Calculated properties

low-density a-InGaZnO4 (ρ = 5.53 g/cm³), O atom (neighbours Ga at 1.85 Å (which has 4 O), Ga at 1.86 Å (4 O), In at 2.21 Å (5 O); 2.96 Å from the defect) at an O vacancy holding one H (charge +1; as H on metal; the missing O was bonded to 2 In and 1 Ga; nearest metals Ga at 2.0 Å, In at 2.1 Å, In at 2.7 Å, Ga at 3.0 Å and Zn at 3.3 Å) by HSE06 on r2SCAN geometries (remark: such values missed their lab check; a learned potential made the glass) → quadrupole coupling C_Q of ¹⁷O 4.95 MHz, field-gradient asymmetry η 0.65